LDA gives Al2PAs (R3m) (-1.5% uniaxial strain along [0001]) a calculated smallest direct gap of 2.150 eV.